Calculated properties

HfTi3N4 in Pm-3m
functional: DFT-PBE
remark: doubtful: it includes the strain energy of another functional's geometry
formation energy per atom: -1.7 eV/atom

orthorhombic NiGe in Pnma
functional: DFT-PBE
formation energy per atom: -0.3 eV/atom

CuAu-ordered In₀.₅Ga₀.₅P
functional: PET-OMat-S (machine-learned potential)
formation energy per atom: -0.3 eV/atom

monoclinic ordered Ta₀.₅Nb₀.₅P in C2
functional: DFT-PBEsol
formation energy per atom: -1.1 eV/atom